Computed values

[DFT (r2SCAN)] Ru7Co3 in P-6m2, Ga atom occupying a Co lattice site (GaCo) (site 2 of 2), doped with 11.1% gallium: density of states N(E) averaged over approximately E_F ± 0.4 eV = 0.905 states/eV per atom, degree of spin polarisation around E_F = -10.81 %, total spin magnetic moment of the cell = 13.38 μB, largest on-site spin moment = 1.789 μB
[DFT (LDA)] SrPd3CuB in P6/mmm: density of states N(E) averaged over approximately E_F ± 0.4 eV = 0.292 states/eV per atom
[DFT-PBEsol] Ca2PtAu in Amm2, Pd atom occupying a Pt lattice site (PdPt), 1 out of 6: density of states N(E) averaged over approximately E_F ± 0.4 eV = 0.384 states/eV per atom
[SOGGA] Ba2MgAg7 in P-4m2: density of states N(E) averaged over approximately E_F ± 0.4 eV = 0.413 states/eV per atom
[SG4] Cu3Sn2Bi in P63/mmc, In atom occupying a Sn lattice site (InSn), 1 out of 12: density of states N(E) averaged over approximately E_F ± 0.4 eV = 0.387 states/eV per atom
[DFT (r2SCAN)] W3ReSe8 in Imm2: density of states N(E) averaged over approximately E_F ± 0.4 eV = 0.203 states/eV per atom
[OFR2] Y4AlS3 in Cmmm, P atom occupying a S lattice site (PS) (site 2 of 2), 1 out of 12: density of states N(E) averaged over approximately E_F ± 0.4 eV = 0.347 states/eV per atom
[mBEEF] NbPtCu4 in F-43m: density of states N(E) averaged over approximately E_F ± 0.4 eV = 0.454 states/eV per atom
[hybrid DFT (HSE06)] Ba2InGa3 in Fmmm: density of states N(E) averaged over approximately E_F ± 0.4 eV = 0.467 states/eV per atom
[DFT (r2SCAN)] Rh2In2Sn in P4/mbm, Ge atom occupying a Sn lattice site (GeSn), 1 out of 6: density of states N(E) averaged over approximately E_F ± 0.4 eV = 0.426 states/eV per atom
[hybrid DFT (HSE06)] PdCuSn2 in P-3m1: density of states N(E) averaged over approximately E_F ± 0.4 eV = 0.278 states/eV per atom
[hybrid DFT (HSE06)] PdPtSn in P31m: density of states N(E) averaged over approximately E_F ± 0.4 eV = 0.190 states/eV per atom
[hybrid DFT (HSE06)] Nb2Al in I4/mcm, Zn atom occupying an Al lattice site (ZnAl), 1 out of 16: density of states N(E) averaged over approximately E_F ± 0.4 eV = 0.514 states/eV per atom
[hybrid DFT (HSE06)] Ba2Au5Ag5 in Pmmm: density of states N(E) averaged over approximately E_F ± 0.4 eV = 0.337 states/eV per atom
[HISS] MnAl in Pm-3m, Pt atom occupying an Al lattice site (PtAl), 1 out of 16: density of states N(E) averaged over approximately E_F ± 0.4 eV = 0.265 states/eV per atom, degree of spin polarisation around E_F = -42.92 %, total spin magnetic moment of the cell = 60.78 μB, largest on-site spin moment = 4.023 μB
[DFT (r2SCAN)] Pd5Au2Cu in Pbam, neutral Pd vacancy defect (VPd) (site 3 of 3), supercell of 32 atoms: density of states N(E) averaged over approximately E_F ± 0.4 eV = 0.991 states/eV per atom
[HISS] NbNi5 in F-43m, W atom occupying a Nb lattice site (WNb), 1 out of 4: density of states N(E) averaged over approximately E_F ± 0.4 eV = 0.435 states/eV per atom
[DFT (r2SCAN)] TiTaMo2 in P4/mmm: density of states N(E) averaged over approximately E_F ± 0.4 eV = 1.179 states/eV per atom
[DFT (r2SCAN)] Y6CuBi2 in P31m, Sn atom occupying a Bi lattice site (SnBi), 1 out of 6 (remark: doubtful: two programs disagree under PBEsol): density of states N(E) averaged over approximately E_F ± 0.4 eV = 0.678 states/eV per atom, total spin magnetic moment of the cell = 15.39 μB
[hybrid DFT (HSE06)] Ca2YAu3 in C2/m, La substituting for Y, 1 in 4: density of states N(E) averaged over approximately E_F ± 0.4 eV = 0.526 states/eV per atom
[DFT (r2SCAN)] La2Ru3Ni in R-3m: density of states N(E) averaged over approximately E_F ± 0.4 eV = 0.849 states/eV per atom
[MS-B86bl] Ni3Ti-type TiPt3: density of states N(E) averaged over approximately E_F ± 0.4 eV = 0.493 states/eV per atom
[DFT (r2SCAN)] Ta3NbTi2C6 in P3m1, neutral Ta vacancy defect (VTa) (site 1 of 3), supercell of 48 atoms: density of states N(E) averaged over approximately E_F ± 0.4 eV = 0.267 states/eV per atom
[BEEF-vdW] RhNi3Pd2 in P4/mmm: density of states N(E) averaged over approximately E_F ± 0.4 eV = 1.439 states/eV per atom, degree of spin polarisation around E_F = -40.93 %, largest on-site spin moment = 0.810 μB